{"formula": "beta-Ga2O3 (010) (clean surface)", "case": "surface Ga atom (bonded to 3 O, and to Cl of the adsorbate; 0.1 Å below the adsorbate-free surface's top heavy atom; Ga-O 1.76 to 1.87 Å, Ga-adsorbate Cl 2.36 Å) beside reacted SiMe3Cl (split into C3H9Si (on O) and Cl (on Ga)), surface coverage 0.73 nm⁻²", "xc": "r²SCAN on r²SCAN+rVV10 geometries", "remark": "the surface is metastable, as it has a lower form; other products may be lower", "ground-state Bader charge of Ga [e]": 1.83, "QTAIM charge of Ga in the presence of the core hole, including the hole's charge [e]": 2.19}